DFT results

| Crystal | Symmetry | System | Theory | Remark | Result |
|---|---|---|---|---|---|
| Ca3Mg6Sb2NAs3 | P31m | - | PET-MAD-S 1.6 (machine-learned potential) | without LO-TO splitting | ω_max(Γ) 569 cm⁻¹ |
| Ti2TaFe intermetallic | I4/mmm, tetragonal | - | PET-OMat-S (machine-learned potential) | - | V/N 15.4 Å3/atom |
| RuVMo2N2 (ruthenium vanadium molybdenum nitride) | Amm2, orthorhombic | - | r2SCAN | - | V/N 11.7 Å3/atom |
| Co2Pd3 intermetallic | C2/m, monoclinic | - | PBEsol | - | min. optical phonon freq. at Γ (imag. as negative) 132.7 cm⁻¹ |
| CsSbTe2 | R3m, rhombohedral | - | vdW-DF2 | - | Hill shear modulus 11.64 GPa; isotropic Young's modulus in the Voigt–Reuss–Hill (VRH) scheme 29.90 GPa; elastic constant C11 34.82 GPa; elastic constant C12 15.24 GPa; elastic constant C13 16.48 GPa |
| LiTmNiSn intermetallic | F-43m, cubic | - | PET-OMat-S (machine-learned potential) | - | min. optical phonon freq. at Γ (imag. as negative) 143.9 cm⁻¹ |
| Am2O2BrCl | P4mm, tetragonal | (100) in-plane biaxial strain of +3% | PBEsol | doubtful | electronic DOS in a window of about ±0.2 eV centered on the Fermi energy 1.643 states/eV per atom; spin polarisation in the vicinity of the Fermi level 100 % |
| Sc4PdNi3 | R-3m | -1% biaxial strain in the (0001) plane | PBEsol | - | V/N 15.7 Å3/atom |
| NaZrPO5 | C2/c, monoclinic | (001) in-plane biaxial strain of +3.6% | r2SCAN | doubtful: two programs disagree under PBEsol | me* 1.58 mₑ |
| LiY2RuO6 (lithium yttrium ruthenium oxide) | C2/m, monoclinic | - | HSE06 | - | largest atomic spin magnetic moment 2.158 Bohr magnetons |
| CuO (copper oxide) | R3m, rhombohedral | +2.4% biaxial (0001) strain at constant perpendicular cell length | r2SCAN | - | ⟨dNN⟩ 1.952 angstrom; shortest O nearest-neighbour distance 1.951 angstrom; maximum first-shell bond length around oxygen 1.974 angstrom |
| InFeB2O6 | R-3, rhombohedral | ferromagnetic alignment | PBEsol | - | largest atomic spin magnetic moment 4.049 Bohr magnetons |